Calculations on a free-standing (-111) slab of monoclinic (P21/c) Hf0.5Zr0.5O2 with 6 cation layers (Hf and Zr in alternate planes, bare, doped with 2 Y for Hf and 1 O vacancy per 44 Å² cell, dopants in the outermost cation layer) with one-shot HSE06 on r2SCAN+rVV10 orbitals and geometries (remark: not checked against measurements) yield a solution energy with chemical potentials set by bixbyite-type Y2O3 and m-HfO2 of -0.333 eV per Y. With r2SCAN+rVV10, we obtain for a free-standing (101) film of 6 cation layers cut from tetragonal (P42/nmc) HfO2 (indexed on a 3.6 × 3.6 × 5.2 Å cell, 1×2 cell, bare, doped with 2 Y for Hf and 1 O vacancy per 89 Å² cell, dopants in the outermost cation layer) (remark: not checked against measurements; the doped film is only metastable) a solution energy with chemical potentials set by bixbyite-type Y2O3 and m-HfO2 of -1.064 eV per Y and a change in vacuum-level discontinuity on dopant incorporation (surface near the dopants minus remote surface) of -0.15 eV.